Calculated properties

Calculations on In–Mg–O glass (29.8 at.% In, 12.8 at.% Mg and 57.4 at.% O) with r²SCAN+rVV10 (remark: a learned potential made the glass) yield a harmonic heat capacity (100 K) of 0.177 J/(g K), a harmonic heat capacity (150 K) of 0.267 J/(g K), a harmonic heat capacity (200 K) of 0.337 J/(g K), a harmonic heat capacity (250 K) of 0.387 J/(g K), a harmonic heat capacity (300 K) of 0.422 J/(g K) and a harmonic heat capacity (400 K) of 0.465 J/(g K).
With r²SCAN+rVV10, we obtain for Si–K–P–Na–O glass (20.1 at.% Si, 12 at.% K, 4.8 at.% P, 3.2 at.% Na and 59.8 at.% O) (remark: a learned potential made the glass) a harmonic heat capacity (500 K) of 0.923 J/(g K) and a harmonic heat capacity (600 K) of 0.972 J/(g K).
Calculations on Ta–Hf–O glass (16 at.% Ta, 14.7 at.% Hf and 69.3 at.% O) with r²SCAN+rVV10 (remark: a learned potential made the glass) yield a harmonic heat capacity (500 K) of 0.333 J/(g K) and a harmonic heat capacity (600 K) of 0.345 J/(g K).
With r²SCAN+rVV10, we obtain for amorphous Si85B15 oxide (remark: a learned potential made the glass) a harmonic heat capacity (100 K) of 0.268 J/(g K), a harmonic heat capacity (150 K) of 0.417 J/(g K), a harmonic heat capacity (200 K) of 0.544 J/(g K), a harmonic heat capacity (250 K) of 0.653 J/(g K), a harmonic heat capacity (300 K) of 0.746 J/(g K) and a harmonic heat capacity (400 K) of 0.892 J/(g K).
Calculations on Si–B–Y–O–N glass (25.7 at.% Si, 11.4 at.% B, 2.4 at.% Y, 37.5 at.% O and 23 at.% N) with r²SCAN+rVV10 (remark: a learned potential made the glass) yield a harmonic heat capacity (100 K) of 0.222 J/(g K), a harmonic heat capacity (150 K) of 0.367 J/(g K), a harmonic heat capacity (200 K) of 0.496 J/(g K), a harmonic heat capacity (250 K) of 0.609 J/(g K), a harmonic heat capacity (300 K) of 0.705 J/(g K) and a harmonic heat capacity (400 K) of 0.855 J/(g K).
Calculations on SnAsSbTe glass (atomic ratio Sn:As:Sb:Te = 15:50:5:30) with r²SCAN+rVV10 (remark: a learned potential made the glass) yield a harmonic heat capacity (500 K) of 0.247 J/(g K) and a harmonic heat capacity (600 K) of 0.248 J/(g K).
With r²SCAN+rVV10, we obtain for La–Hf–Al–O glass (14.7 at.% La, 12 at.% Hf, 10.9 at.% Al and 62.4 at.% O) (remark: a learned potential made the glass) a harmonic heat capacity (100 K) of 0.151 J/(g K), a harmonic heat capacity (150 K) of 0.222 J/(g K), a harmonic heat capacity (200 K) of 0.276 J/(g K), a harmonic heat capacity (250 K) of 0.317 J/(g K), a harmonic heat capacity (300 K) of 0.347 J/(g K) and a harmonic heat capacity (400 K) of 0.385 J/(g K).
With r²SCAN+rVV10, we obtain for Zr–Al–Hf–Nb–O glass (17.3 at.% Zr, 9.7 at.% Al, 5.5 at.% Hf, 2.1 at.% Nb and 65.4 at.% O) (remark: a learned potential made the glass) a harmonic heat capacity (100 K) of 0.162 J/(g K), a harmonic heat capacity (150 K) of 0.261 J/(g K), a harmonic heat capacity (200 K) of 0.341 J/(g K), a harmonic heat capacity (250 K) of 0.402 J/(g K), a harmonic heat capacity (300 K) of 0.447 J/(g K) and a harmonic heat capacity (400 K) of 0.506 J/(g K).
Calculations on Ga–Ge–W–O glass (16.9 at.% Ga, 10.2 at.% Ge, 6.8 at.% W and 66.1 at.% O) with r²SCAN+rVV10 (remark: a learned potential made the glass) yield a harmonic heat capacity (500 K) of 0.511 J/(g K) and a harmonic heat capacity (600 K) of 0.532 J/(g K).
With r²SCAN+rVV10, we obtain for Si–La–Zr–O–N glass (20.2 at.% Si, 11.2 at.% La, 7.4 at.% Zr, 39.8 at.% O and 21.4 at.% N) (remark: a learned potential made the glass) a harmonic heat capacity (500 K) of 0.562 J/(g K) and a harmonic heat capacity (600 K) of 0.589 J/(g K).
With r²SCAN+rVV10, we obtain for Al–Zr–Ga–Ti–O glass (14.3 at.% Al, 14.3 at.% Zr, 6.2 at.% Ga, 1.8 at.% Ti and 63.2 at.% O) (remark: a learned potential made the glass) a harmonic heat capacity (500 K) of 0.671 J/(g K) and a harmonic heat capacity (600 K) of 0.699 J/(g K).
Calculations on glassy FeWCoB (atomic ratio Fe:W:Co:B = 57:13:10:20) with DFT-r2SCAN (remark: a learned potential made the glass) yield a harmonic heat capacity (500 K) of 0.369 J/(g K) and a harmonic heat capacity (600 K) of 0.376 J/(g K).